With TASK, we obtain for O-deficient site (V_O) with 2 H added, close to the a-Al2O3/a-SiO2 interface (d_int = 1.2 Å (in a-Al2O3, from interface #1)) (remark: one site in one model; shallow levels aren't counted; the passivant doesn't stay bonded at the defect; a nearby site is lower; a lower state of another sort isn't counted; includes a wider rearrangement of the stack) an equilibrium trap charge state with EF at Ev of a-Al2O3 of 4 e and a stable charge state with the Fermi level at the conduction band minimum of a-Al2O3 of 0.00 e.